First-principles data

Q: What does PBEsol+DMFT give for the (010) surface of CuHgO2 (C2/m) (6.0 Å film)?
A: The highest long-lived on-site d-electron moment in the paramagnetic (PM) phase is 0.006 Bohr magnetons and the largest instantaneous d-shell magnetic moment is 0.866 Bohr magnetons.

Q: What does PBEsol+DMFT give for Pt_Ni^0 (site 2 of 2) in CoPtNi6 (P-6m2) (24-site supercell)?
A: The highest long-lived on-site d-electron moment in the paramagnetic (PM) phase is 1.526 Bohr magnetons and the largest instantaneous d-shell magnetic moment is 1.853 Bohr magnetons.

Task: estimate the PBEsol+DMFT result for TiCo2Ni3Al4 (P4mm).
Answer: highest long-lived on-site d-electron moment in the paramagnetic (PM) phase 0.277 Bohr magnetons and largest instantaneous d-shell magnetic moment 1.632 Bohr magnetons

Q: What does PBEsol+DMFT give for Cd substituting for Mn in MnZn2WO6 (R3) (1 in 4) (remark: not the ground state)?
A: The highest long-lived on-site d-electron moment in the paramagnetic (PM) phase is 4.798 Bohr magnetons and the largest instantaneous d-shell magnetic moment is 4.819 Bohr magnetons.